First-principles data

DFT-r2SCAN gives an O vacancy near the interface of amorphous ZrO2 on amorphous Al2O3 (0.1 Å into the amorphous Al2O3 from interface 1) (remark: one site in one model; shallow levels aren't counted; includes a wider rearrangement of the stack; a lower structure may be missing) a stable charge with the Fermi level at the VBM of amorphous ZrO2 of 2 e and a stable charge with the Fermi level at the CBM of amorphous ZrO2 of 0.00 e.